Computed values

GaAs (F-43m), undissociated 60° dislocation, Burgers vector 1/2⟨110⟩, line along ⟨110⟩, glide plane (111), core structure: Ga core: glide set, with a 5/7 ring and a single period; As core: glide set, with a 5/7 ring and its core atoms paired along the line, dipole array with cores 20 Å apart
functional: HSE06 on r2SCAN geometries
remark: this method missed its lab check
highest occupied level relative to the bulk VBM, over both cores (bulk band gap 1.36 eV): 0.36 eV
E_LUMO − E_VBM(bulk), lowest over both cores (bulk Eg = 1.36 eV): 1.05 eV

polar orthorhombic (Pca21) HfO2 with Zr on 25% of the cation sites, with the dopants filling adjacent cation planes in turn, normal to the polar phase's b axis, stress-free, Hf24Zr8O64 cell
functional: r2SCAN+rVV10
average Bader charge of Zr: 2.69 e
average Bader charge of Hf: 2.73 e
average Bader charge of O: -1.36 e

bare Ru(0001), reaction Hf(MeCp)2Me(OMe) → C14H19HfO* + H* (by C-H scission; Hf(MeCp)2Me(OMe) = methoxo(methyl)bis(methylcyclopentadienyl)hafnium) at a full inhibitor layer of acetic acid (bound by AcOH → C2H3O2* + ½ H2; 7.6 per nm²), less one molecule per cell,, 1.57 nm² cell
functional: r2SCAN+rVV10
remark: not checked against measurements
transition-state level, with the zero of energy at the separated reactants: 1.32 eV
activation energy from the adsorbed state: 1.94 eV
change in transition-state energy due to the inhibitor (inhibited − uninhibited, most favorable site on each): 3.64 eV

rutile TiO2 with 1 Al for Ti and 1 Ta for Ti in 8 formula units, lowest arrangement found, (110) film at -2% biaxial strain, space group Cm, the ideal rutile cell's axes a ≤ b
functional: PBEsol on r2SCAN+rVV10 geometries
remark: not checked against measurements; for one orientation of the dopants
⟨Z*aa⟩ of Ti: 5.73 e
mean Born effective charge Z*bb of Ti: 5.73 e
mean cc component of the Born effective charge tensor of Ti: 6.79 e
⟨Z*aa⟩ of Al: 3.60 e
mean Born effective charge Z*bb of Al: 3.60 e
mean cc component of the Born effective charge tensor of Al: 4.11 e

reaction Hf(CH3NCH2)(N(CH3)2)* → Hf(N(CH3)2)* + CH3NCH2* on Hf/N-terminated HfN(100)
functional: harmonic transition-state theory on optB88-vdW//rev-vdW-DF2
remark: the same calculation in rev-vdW-DF2 missed its lab check on barriers; the program warned about an electronic state; the saddle has no imaginary mode on a rigid slab
log10 of the forward rate coefficient in s⁻¹ at 200 °C: -5.2
log10 of the forward rate coefficient in s⁻¹ at 300 °C: -2.2
log10 of the forward rate coefficient in s⁻¹ at 400 °C: 0.0
log10 of the backward rate constant in site⁻¹ s⁻¹ at 300 °C and unit coverages: 8.7

TiN(001)/a-Al2O3/TiN(001) (+5.2 O/nm²), O atom (bonded to 3 Al at 1.77 to 1.92 Å; 2.7 Å from the defect's centre; 3.8 Å into the amorphous Al2O3 from the electrode's outer plane) at H on O's site (1.8 Å into the amorphous Al2O3 from the electrode's outer plane) in a stack
functional: r2SCAN ΔSCF
remark: atoms' shifts narrowly missed their lab check; one small model of the interface; the stack has a lower, rebuilt form; the oxide's binding energies are probably too high
O 1s binding energy relative to the Fermi level, calibrated to one measured line: 531.15 eV

beta-Si3N4 (P6_3/m), interstitial iridium atom, N↑ − N↓ equivalent to 1 μB at q = 0 and 0 μB at q = -1
functional: hybrid DFT (HSE06)
remark: the carrier changes its orbital on the way; such barriers missed their lab check, and real ones can be far lower
electron capture barrier Eb (classical, CCD, initial charge state q = 0): 0.52 eV
ΔEb for e⁻ capture (Marcus), initial charge state 0: 0.18 eV
Marcus-theory energy barrier to hole capture, initial charge -1: 0.57 eV

wurtzite GaN (P63mc), interstitial H, charge 0, spin 1/2, about C3v symmetry
functional: DD-PBE0 on HSE06 geometries
remark: this charge is never the stable one
net unpaired spin on all gallium atoms combined: 0.06 electrons
net unpaired spin on all hydrogen atoms combined: 0.56 electrons
net unpaired spin on all nitrogen atoms combined: 0.39 electrons

SnCl4 adsorbate on a substrate-free MoS2 monolayer, adsorbed without dissociation, 0.72/nm²
functional: RPBE-D3//r2SCAN+rVV10
remark: not checked against measurements
adsorbate binding energy Eb (more negative = stronger binding): -0.47 eV

bare W(110) versus 4H-SiC(0001), with one H on each top Si atom, initial uptake of tetrakis(dimethylamido)hafnium after the inhibitor aniline (100 Pa; a full layer wherever it stays), precursor at 10 Pa
functional: transition-state theory on rev-vdW-DF2//r2SCAN+rVV10 (no better than guessing on published processes)
remark: this method missed its lab check on sticking probabilities; first steps on ideal surfaces, not a film's selectivity; this approach missed its lab check on selectivity; uptake on H-terminated SiC is rough; uptake on W(110) is rough
log10 of the uptake rate on W(110) over that on H-terminated SiC (150 °C): 8.9
log10 of the uptake rate on W(110) over that on H-terminated SiC (250 °C): 6.9
log10 of the uptake rate on W(110) over that on H-terminated SiC (350 °C): 5.6

clean m-HfO2(001), O atom (in C5H7O2; bonded to C, and to Hf of the surface; accepting an H bond from O) of reacted acetylacetone (enol) (split into C5H7O2 (on Hf) and H (on O)), at a coverage of 0.95/nm²
functional: PBEsol ΔSCF on r2SCAN+rVV10 geometries
remark: not checked against measurements; the surface is metastable, as it has a lower form; other products may be lower
shift in oxygen 1s binding energy from that of oxygen bonded to carbon in acetylacetone vapor: 0.76 eV

SiMeCl3 adsorbed on bare Ge(100), with buckled dimers (p(2×2)), coverage 0.78 per nm², reacted: split into SiCH3Cl2 (on Ge) and Cl (on Ge), 1 Si-Cl bond opened
functional: ωB97M-V//r2SCAN+rVV10
remark: the same calculation in r2SCAN+rVV10 missed its lab check; other products may be lower
reactive chemisorption energy, gas-phase reference (negative = exothermic): -1.85 eV

Sr and Si co-doped wurtzite AlN (8.33% and 8.33% of cation sites, respectively), fully relaxed, single Al40Sr4Si4N48 SQS
functional: DFT (r2SCAN)
ε11^S (static, ⊥ c): 8.77
κ33 (static, fixed strain): 10.96

polar orthorhombic (Pca21) Hf0.5Zr0.5O2 with B on 12.5% of the cation sites and compensating vacancies on 3.12% of the O sites, stress-free, one quasi-random Hf14Zr14B4O62 cell
functional: DFT-LDA
remark: not checked against measurements
BH: 183 GPa
shear modulus (Voigt–Reuss–Hill average): 81 GPa

N_O defect in a-In-Ga-Zn-O with a cation ratio of In:Ga:Zn = 5:1:3, at an O site with original Zn–O bonds of 1.90 and 2.10 Å and In–O bonds of 2.11 and 2.15 Å
functional: DD-PBE0
remark: a learned potential made the glass; not checked against measurements, and a related check on crystals missed; a single hole may be bound too weakly; one site in one model
correlation energy U including structural relaxation: -0.11 eV

non-crystalline InGaZnO4, Ga atom (with a share of the trapped electrons; neighbours O at 1.81, 1.86 and 1.92 Å; nearest metal In at 2.59 Å; 2.5 Å from the defect) at interstitial H (charge -1; as a hydroxyl; nearest metals Zn at 2.4 Å, Zn at 2.5 Å, Ga at 2.5 Å, Ga at 2.5 Å and In at 2.8 Å)
functional: HSE06 on r2SCAN geometries
remark: such values missed their lab check; a learned potential made the glass; metals trap two of the electrons, and in HSE06 such forms are almost never as stable as charge +1; the sign means little, as η is near 1
⁷¹Ga NMR quadrupolar coupling parameter C_Q: 23.3 MHz
ηQ: 0.92

a single Cu adatom on Co(0001) with W in a quarter of its top layer
functional: RPBE
remark: not checked against measurements; the added element's arrangement is assumed
minimum activation energy for surface diffusion by hopping: 0.177 eV

amorphous InGaZnO_x (In/Ga/Zn molar ratio 1/3/6), hydroxyl's O at interstitial H (charge -1; with two electrons trapped on metals)
functional: r2SCAN ΔSCF
remark: a learned potential made the glass; without the cell's charged background, about 0.2 eV higher per unit of positive charge; some sites may ionize in a larger cell; some sites include a lasting rearrangement of the glass; most sites are probably less stable than at charge +1
ΔEB(O 1s) relative to the O average in the defect-free film (mean of 16 sites): 1.11 eV
O 1s core-level shift (CLS) from the mean O 1s BE of the defect-free film, minimum across 16 sites: -0.05 eV
O 1s binding energy minus its mean over O atoms in the defect-free film, highest of 16 sites: 2.10 eV
site-averaged oxygen 1s core-electron binding energy shift (ΔCEBE) for the 6 sites bonded to 1 gallium and 2 zinc atoms, relative to the oxygen mean in the defect-free film: 1.41 eV
site-averaged O 1s CLS in 2-fold zinc coordination (3 sites, site BE minus mean O BE in the defect-free film): 0.53 eV

ZnO, interstitial fluorine atom, charge state -1, free-carrier scattering neglected, defect concentration 1 × 10²⁰ cm⁻³
functional: r2SCAN + T-matrix and Boltzmann transport
remark: this method missed its lab check on dopants that give free carriers; the defect's scattering is probably a little low
300 K lattice thermal conductivity k⊥c: 35.4 W m⁻¹ K⁻¹
κph(300 K) along c: 39.4 W m⁻¹ K⁻¹

AlN, beryllium dopant on an aluminum site
functional: hybrid DFT (HSE06)
remark: the host's gap may be too narrow; not checked against measurements
(0/-) charge transition level above the VBM: 1.00 eV
(0/-) charge transition level below the CBM: 4.59 eV

the second transition state in the aqueous oxidation of the Si-Si bond of SiH2(OH)-SiH(SiH3)2 (a cluster model of silicon) by HO2⁻, 3 further explicit waters, etchant at 1 mol/L, multistep oxidation; at this point: Si-O forms, Si-Si breaks, O-O breaks and H transfer
functional: ωB97M-V/SMD//B3LYP-D4
Wiberg bond index of the Si–Si bond to the leaving group: 0.64
intrinsic atomic orbital (IAO) charge on the Si center: 1.07 e
IAO charge on the leaving Si: -0.07 e

rhombohedral YOF (R-3m), Mg on Y's site, with the pure elements as reservoirs
functional: hybrid DFT (HSE06)
remark: a hybrid suits this metal reservoir poorly; not checked against measurements
defect formation energy E^f for a mid-gap Fermi level: 4.05 eV
favored charge state for the Fermi level at the gap center: -1 e
charge-state +2 formation energy (EF at the VB maximum): 3.04 eV
charge-state +1 formation energy (EF at the VB maximum): 3.94 eV
charge-state -1 formation energy (EF at the VB maximum): 7.37 eV

NH3 on an otherwise clean Ni(111) surface, adsorbed without dissociation, 1.20/nm²
functional: vdW-DF2
remark: the same calculation in r2SCAN+rVV10 missed its lab check
adsorbate binding energy Eb (more negative = stronger binding): -0.73 eV

4H-SiC, vacant carbon site adjacent to a boron dopant on a silicon site, 4H polytype, charge 0, spin 1/2, on the hexagonal site of C and the quasi-cubic site of Si, about Cs symmetry, nucleus: Si with 4 C at 1.88 Å, 3.04 Å from the atom with the most spin
functional: r2SCAN on HSE06 geometries
net unpaired spin inside the atomic Voronoi polyhedron: 0.018 electrons